We ran ωB97M-V//r²SCAN+rVV10 on the reaction Zr(py)* + 4 F* → Zr vacancy + ZrF4(py)(g) (py = pyridine) at a top Zr atom (originally bonded to already come out onto the surface, 6.4 Å from its site, and has 6 F) on ZrO2(-111) (monoclinic, fluorinated surface, 18.0 F/nm²) (reconstructed surface, 1.33 nm² cell) (remark: not checked against measurements; includes a rearrangement of the surface; the surface has many rebuilt forms, and lower ones may exist; the surface is metastable, as it has a lower form) and found that its E_des(etch product) is 3.23 eV. We ran rev-vdW-DF2 on AlCpI2 adsorbed on Al-terminated γ-TiAl(110) (remark: some starts fell apart, so it may be short-lived) and found that its longest Al–I bond in the adsorbed species is 2.85 angstrom.